Calculated properties

hydroxylated m-HfO₂(1̄11) surface with terminal OH, bridging OH and H₂O coverages of 2.3, 2.3 and 2.3 nm⁻², Cl atom (in Cl4Si2; bonded to Si; one of 4 alike) of reacted Si2Cl6 (split into Cl4Si2 (on O) and 2 × Cl (on Hf)), 0.76 nm⁻² coverage by r²SCAN+rVV10 (remark: other products may be lower) -> chlorine–silicon bond length 2.05 Å, height above the topmost non-hydrogen atom of the adsorbate-free surface 3.5 Å